TM gives full-Heusler TiNi2Sn a DOS within ~0.4 eV of E_F of 0.645 states/eV per atom.
SCAN predicts that an isolated sheet of MgSb2F8 (C2/m, No. 12) (1 layer) has a conduction band minimum below the vacuum level of 1.34 eV.
r2SCAN gives a neutral niobium vacancy defect (VNb) in bismuth orthoniobate (BiNbO4) (I41/a, No. 88) (24-atom cell) an average nearest-neighbor outward relaxation at the defect site of 0.765 Å and a maximum host-atom displacement of 0.933 Å.
r2SCAN+SOC predicts that the (110) surface of Hf3Ru2Ir (P4/mmm) (9.2 Å film) has a theoretical bandgap of 0.00 eV.
r2SCAN predicts that the (010) surface of Pt5In (C2/m) (8.5 Å film) has an electron work function of 5.22 eV.
PBEsol gives magnesium on the molybdenum site (MgMo) (15-fold site) in pentamolybdenum trisilicide (Mo5Si3) (C2/c, No. 15) (1 in 20) a ΔE_sub of 1.07 eV.
HSE06 gives neutral silver on the scandium site (AgSc) (next to 4 Ag and 9 Sc) in Sc4RuAg (P4/mmm, No. 123) (24-atom cell) a DOS within ~0.4 eV of E_F of 0.565 states/eV per atom.
r2SCAN predicts that SrNi4In2 (I4/mcm) has an E_form of -0.18 eV/atom.
HSE06 gives neutral scandium on the nickel site (ScNi) in ScNi2Au (P4/mmm, No. 123) (32-atom cell) (remark: doubtful) a DOS within ~0.4 eV of E_F of 0.270 states/eV per atom.
r2SCAN-L gives Zr6RuSi2 (P-62m, No. 189) a mean atomic volume of 19.8 A^3/atom.
HSE06 gives S substituting for O (site 1 of 9) in breyite (CaSiO3) (P-1) (1 in 36) a theoretical maximum gap around the Fermi energy of 5.653 eV and a theoretical gap between the highest occupied and lowest unoccupied levels of 5.653 eV.
optPBE-vdW predicts that ruthenium on the iron site (RuFe) in FePd6In (P4/mmm, No. 123) (1 in 4) has a DOS within ~0.4 eV of E_F of 0.863 states/eV per atom, a spin polarisation near the Fermi level of -20.61 %, a net spin magnetisation per cell of 15.17 μB and a maximum local spin moment of 3.253 μB.